Q: What does EAM (force field) give for TiCuAl2 (space group P4/mmm) (remark: doubtful: it relaxed to a cell whose proportions differ from the given one's by over 8%; without LO-TO splitting)?
A: The highest optical phonon frequency at Γ is 301 cm^-1.